Computed values

mTASK gives monoclinic Al2Ge2O7 (C2/m) (under 9 GPa) a calculated VBM–CBM gap of 6.42 eV.
HSE03 predicts that trigonal Sn3HfS6Se2 (P3m1) (+1.5% (10-10) biaxial strain) has a calculated VBM–CBM gap of 0.93 eV.
r2SCAN predicts that hexagonal SiGe (P-6m2) (+1.5% (10-10) biaxial strain) has a calculated VBM–CBM gap of 0.46 eV. Measurements on Si0.5Ge0.5 (alloy, amorphous) find an optical gap of 1.43 eV (film, hydrogenated a-Si,Ge:H, about 50 at.% Ge, magnetron sputtered, Tauc plot).
r2SCAN gives monoclinic MnSbS2Br (C2/m) (-2% (001) biaxial strain) a calculated VBM–CBM gap of 1.35 eV.
r2SCAN gives NbCoGe (Pnma) (+2.25% uniaxial strain along [001]) a calculated VBM–CBM gap of 0.00 eV.
HSE06 predicts that TaWCo6 (Pmm2) has a calculated VBM–CBM gap of 0.00 eV.
HSE06 predicts that monoclinic Sn2Ir2SeS (Pc) (-1.2% (010) biaxial strain) has a calculated VBM–CBM gap of 1.11 eV.
HSE03 gives trigonal Mo2S2SeTe (P3m1) (under biaxial strain of -3% in the (0001) plane, other dimensions fixed) a calculated VBM–CBM gap of 0.91 eV.
HSE06 gives Hg3SnSe2Br6 (C2/m) a calculated VBM–CBM gap of 2.28 eV.
HSE03 gives orthorhombic Hf2Te (Cmcm) a calculated VBM–CBM gap of 0.00 eV.
DD-RSH-CAM predicts that pyrite-type nickel difluoride (parallel spins) has a calculated VBM–CBM gap of 9.01 eV. Measurements on NiF2 (P42/mnm) find a band gap of 9.0 eV.
LDA gives tetragonal SnTaTi2 (P42/mmc) (+2% (001) biaxial strain) a calculated VBM–CBM gap of 0.00 eV.